DFT results

DFT-r2SCAN run on CoPdGe₄ (cobalt palladium germanide) in R3̄m, No. 166, substitutional Ru on the Co site (Ru_Co), substitution level 1/4 finished: substitution energy = -0.08 eV
MACE-MPA-0 (machine-learned potential) run on BaLa₂Te₄ (barium lanthanum telluride) in Cmcm, No. 63, substitutional As on the Te site (As_Te) (next to 2 Ba and 2 La), substitution level 1/16 finished: substitution energy = 1.55 eV
DFT-HSE06 run on Sr₂IrPt₃Ge₄ (strontium iridium platinum germanide) in C222, No. 21, substitutional Ba on the Sr site (Ba_Sr), substitution level 1/6 finished: substitution energy = 0.38 eV
DFT-r2SCAN run on intermetallic La₅Cu₂Bi in I4/mcm, No. 140, substitutional Ca on the La site (Ca_La) (12-fold site), substitution level 1/20 (remark: doubtful: the cells may differ in a second way, such as a distortion that only some of them made, so their differences needn't come from the stated change) finished: substitution energy = -0.01 eV
MACE-MPA-0 (machine-learned potential) run on intermetallic Hf₂CoAl₈ in Cmmm, No. 65, substitutional In on the Al site (In_Al) (site 1 of 3), substitution level 1/24 finished: substitution energy = 0.68 eV
DFT-r2SCAN run on Ba2CdAsBi in Cmc21, C substituting for As, 1 in 6 finished: substitution energy = 5.03 eV
rev-vdW-DF2 run on A15 V₃Ge, substitutional Sn on the vanadium site (Sn_V), substitution level 1/24 (remark: doubtful: it includes the strain energy of another functional's geometry) finished: substitution energy = 1.62 eV
DFT-r2SCAN run on intermetallic HfCu₄Al in F4̄3m, No. 216, substitutional Au on the Cu site (Au_Cu), substitution level 1/16 finished: substitution energy = 0.03 eV
MACE-MPA-0 (machine-learned potential) run on CuInSi₂O₆ in R3, No. 146, substitutional Sb on the Si site (Sb_Si) (site 1 of 2), substitution level 1/8 finished: substitution energy = 4.84 eV
MS1 run on Ta3TiV2C6 in P3m1, Ge substituting for C (site 2 of 6), 1 in 24 (remark: doubtful: it includes the strain energy of another functional's geometry) finished: substitution energy = 3.89 eV
rev-vdW-DF2 run on intermetallic Mg₄RhAu₂Ag in R3̄m, No. 166, substitutional Cd on the Mg site (Cd_Mg) (next to 3 Ag, 4 Au, 6 Mg and 1 Rh), substitution level 1/16 (remark: doubtful: it includes the strain energy of another functional's geometry) finished: substitution energy = 0.59 eV
PET-MAD-S 1.6 (machine-learned potential) run on Al₃P₂As in Cmc2₁, No. 36, substitutional Pb on the Al site (Pb_Al) (site 2 of 3), substitution level 1/36 finished: substitution energy = 2.02 eV
DFT-r2SCAN run on BaLaNiBiO₆ in Cm, No. 8, substitutional Ge on the Bi site (Ge_Bi), substitution level 1/4 (remark: doubtful: the cells may be in different spin or electronic states, so their differences needn't come from the stated change) finished: substitution energy = -3.51 eV
DFT-HSE06 run on β′-MoO₃ in P2₁/c, No. 14, substitutional Ir on the Mo site (Ir_Mo) (site 1 of 2), substitution level 1/8 (remark: doubtful) finished: substitution energy = 6.92 eV
MACE-MPA-0 (machine-learned potential) run on BaCa2Mg in C2/m, Cs substituting for Ba, 1 in 8 finished: substitution energy = 1.04 eV
DFT-PBEsol run on Ca₂CuGe₂ (calcium copper germanide) in C2/m, No. 12, substitutional Hf on the Ca site (Hf_Ca) (11-fold site), substitution level 1/12 finished: substitution energy = 0.47 eV